Computed values

Calculations on the (1 0 0) facet of Zn2BeO3 in No. 44 (top layer Zn2BeO3, then Zn2BeO3) with r²SCAN yield a calculated surface band gap of 2.32 eV.
Calculations on the (1 0 1) facet of BaSrSn in No. 62 (top layer BaSn, then Ba) with r²SCAN yield a calculated surface band gap of 0.31 eV.
With r2SCAN+rVV10, we obtain for the (010) surface of As2Te3O11 in P-1 (ending in O (out of AsTeO) over O, O, AsTe (out of AsTeO) and O) a calculated surface band gap of 3.77 eV.
With r²SCAN, we obtain for the (0 1 0) facet of BaVS3 (barium vanadium trisulfide) in No. 9 (top layer S, then Ba) a calculated surface band gap of 0.73 eV.
With r²SCAN, we obtain for the (1 0 0) facet of Nd2NCl3 in No. 60 (top layer Cl, then Nd) (remark: 4f levels left out) a calculated surface band gap of 3.76 eV.
With r²SCAN, we obtain for the (1 1 0) facet of half-Heusler YPdSb (top layer YPdSb, then YPdSb) a calculated surface band gap of 0.29 eV.
With r2SCAN+rVV10, we obtain for the (1 1 1) facet of C4H14MnN8O6 in No. 2 (top layer H (out of CH3N), then O, a half-occupied layer of H, a half-occupied layer of H, a half-occupied layer of H, O, N, CH2N (out of CH3N) and CH) a calculated surface band gap of 0.49 eV.
Calculations on the (1 0 0) facet of NdSBr in No. 14 (top layer Br, then Nd) with r2SCAN+rVV10 (remark: 4f levels left out) yield a calculated surface band gap of 2.81 eV.
With r2SCAN+rVV10, we obtain for the (1 0 0) facet of CdSb2 in No. 98 (top layer a half-occupied layer of Cd, then Sb) a calculated surface band gap of 0.18 eV.
Calculations on the (1 1 1) facet of BiInO3 (bismuth indate) in No. 15 (top layer a half-occupied layer of O, then Bi) with r²SCAN yield a calculated surface band gap of 2.78 eV.
With r2SCAN+rVV10, we obtain for the (1 0 1) facet of orthorhombic lead dibromide (top layer Br, then Pb) a calculated surface band gap of 3.10 eV.
With r²SCAN, we obtain for the (1 1 -1) facet of TaO2 (tantalum(IV) oxide) in No. 14 (top layer O, then O and Ta) a calculated surface band gap of 0.00 eV.
With r2SCAN+rVV10, we obtain for the (0 0 1) facet of BiS2 (bismuth disulfide) in No. 4 (top layer Bi, then S) a calculated surface band gap of 0.85 eV.
With r2SCAN+U, we obtain for the (010) surface of MnAlTeO6 in C2/c (ending in Al over 2 O and TeO2) a calculated surface band gap of 0.89 eV.
Calculations on the (1 1 0) facet of ZrO2 (zirconium oxide) in No. 29 (top layer 2 O, then O) with r²SCAN yield a calculated surface band gap of 4.03 eV.
Calculations on the (0 1 0) facet of Na2UTeO7 in No. 40 (top layer a half-occupied layer of Na2Te2, then O and 2 O) with r²SCAN yield a calculated surface band gap of 1.49 eV.
Calculations on the (010) surface of BaAg2SnSe4 in I222 (ending in 2 Se over BaAg2Sn) with r2SCAN+rVV10 yield a calculated surface band gap of 0.38 eV.
With r2SCAN+U, we obtain for the (102) surface of Ba2CoF6 in I4/mmm (ending in half a plane of F over Ba) a calculated surface band gap of 3.28 eV.
With r²SCAN, we obtain for the (2 2 1) facet of Mg4VN4 in No. 2 (top layer N, then MgVN) a calculated surface band gap of 0.00 eV.
Calculations on the (0 1 0) facet of ordered Hg0.5Cd0.5S in No. 33 (top layer HgCdS2, then HgCdS2) with r2SCAN+rVV10 yield a calculated surface band gap of 0.70 eV.
Calculations on the (001) surface of PrHo3S6 in P21/m (ending in S over HoS) with r²SCAN (remark: 4f levels left out) yield a calculated surface band gap of 1.32 eV.
Calculations on the (010) surface of C8H10Cl2MnN4O2 in C2/c (ending in 2 Cl over 4 H (out of C2H4N2), 2 H, 2 O (out of MnC2H2O2), MnC2H2 (out of MnC2H2O2), C2N2 (out of C2H4N2) and 2 C) with r2SCAN+rVV10 yield a calculated surface band gap of 0.73 eV.
Calculations on the (1 0 0) facet of C9H11Cd2NO13 in No. 2 (top layer H (out of H2O2), then a half-occupied layer of H, HO2 (out of H2O2) and 2 O) with r2SCAN+rVV10 yield a calculated surface band gap of 3.28 eV.
Calculations on the (1 1 0) facet of delta-germanium(IV) sulfide in No. 142 (top layer a half-occupied layer of S, then GeS) with r2SCAN+rVV10 yield a calculated surface band gap of 1.25 eV.
With r²SCAN, we obtain for the (100) surface of Ca2Nb2O7 in P21 (ending in O over Nb, O and NbO) a calculated surface band gap of 3.60 eV.
Calculations on the (0 0 1) facet of stannite-type CuZn2InS4 (top layer a half-occupied layer of Zn, then 2 S) with r²SCAN yield a calculated surface band gap of 1.19 eV.
Calculations on the (0 1 0) facet of alpha-distrontium divanadate in No. 2 (top layer O, then 2 O) with r²SCAN yield a calculated surface band gap of 3.42 eV.
With r2SCAN+rVV10, we obtain for the (010) surface of Cs3Au2Br11 in P21/c (ending in Br over half a plane of Br, Br, Cs, Br, Br, Au, half a plane of Br and Cs) a calculated surface band gap of 0.71 eV.
With r2SCAN+rVV10, we obtain for the (1 0 0) facet of U(BH4)4 in No. 63 (top layer 2 H, then H, B, H (out of 3 H) and 2 H) a calculated surface band gap of 0.57 eV.
With r²SCAN, we obtain for the (1 1 0) facet of pinchite (Hg5O4Cl2) (top layer Cl, then a half-occupied layer of Hg, 2 O, Hg and Hg3O2) a calculated surface band gap of 0.35 eV.
Calculations on the (1 0 0) facet of NaSbF6 (sodium hexafluoroantimonate(V)) in No. 225 (top layer F, then NaSbF4) with r²SCAN yield a calculated surface band gap of 6.13 eV.
With r²SCAN, we obtain for the (0 1 0) facet of Pb3ZrTi2O9 in No. 25 (top layer a half-occupied layer of PbO, then TiO2, PbO and ZrO2) a calculated surface band gap of 2.46 eV.